When a neutral Ge vacancy (next to 4 Ge) in Ge7C in P-43m, No. 215 (cell size N_atoms = 32) is calculated with DFT-LDA, the density of states N(E) averaged over approximately EF ± 0.4 eV is 0.281 states/eV per atom.

When a neutral Ta vacancy (next to 5 Ge, 8 Ta and 2 V) in Ta9VGe6 in Amm2, No. 38 (cell size N_atoms = 32) is calculated with r²SCAN+SOC, the density of states N(E) averaged over approximately EF ± 0.4 eV is 0.499 states/eV per atom.

When TaPt3Se8 in P-3m1, No. 164 is calculated with r²SCAN, the density of states N(E) averaged over approximately EF ± 0.4 eV is 0.221 states/eV per atom.

We ran HSE on Zr5TiN6 in C2/m, No. 12 and found that its density of states N(E) averaged over approximately EF ± 0.4 eV is 0.327 states/eV per atom.

When Sc4Ni4Ga3Si in P2/m is calculated with r²SCAN, the density of states N(E) averaged over approximately EF ± 0.4 eV is 0.652 states/eV per atom and the excess enthalpy over a mechanical mixture of Imma ScNiGa and Imma ScNiSi is 0.539 meV per atom.

We ran HSE on TiSi3TaC5 in P3m1, No. 156 and found that its density of states N(E) averaged over approximately EF ± 0.4 eV is 0.169 states/eV per atom.

When Zn-site Hg (site 1 of 2) in HfAu5Zn4 in P4/mmm, No. 123 (sublattice concentration 1/16) is calculated with BEEF-vdW, the density of states N(E) averaged over approximately EF ± 0.4 eV is 0.394 states/eV per atom.

When NbPtCuNi3 in R3m, No. 160 is calculated with r²SCAN (remark: doubtful: the average over energy may be far from the value at the Fermi level itself, and can even change the other way), the density of states N(E) averaged over approximately EF ± 0.4 eV is 0.644 states/eV per atom.

We ran DFT-LDA on Ru substituting for Ir in Ti2IrSi2 in C2/m (1 in 6) and found that its density of states N(E) averaged over approximately EF ± 0.4 eV is 0.659 states/eV per atom.

We ran WC on La4Ag2O in I4/mmm, No. 139 and found that its density of states N(E) averaged over approximately EF ± 0.4 eV is 0.900 states/eV per atom.

When NbWMo2Te8 in P-6m2, No. 187 is calculated with HISS, the density of states N(E) averaged over approximately EF ± 0.4 eV is 0.222 states/eV per atom.

When In-site Al (next to 3 Cu and 7 Ni) in Ni5Cu3In4 in P2/m, No. 10 (sublattice concentration 1/8) is calculated with HSE, the density of states N(E) averaged over approximately EF ± 0.4 eV is 0.357 states/eV per atom.